Calculated properties

Calculations on a substitutional Os impurity at the Fe site (Os(Fe)) in AlFe2CrC (No. 123) (1 in 12) with r²SCAN+rVV10 yield a density of electronic states g(E) within roughly 0.4 eV on either side of the Fermi level of 0.660 states/eV per atom, a DOS spin polarization near EF of -32.53 %, a total spin magnetic moment of the cell of 33.39 μ_B and a maximum local spin moment of 2.329 μ_B.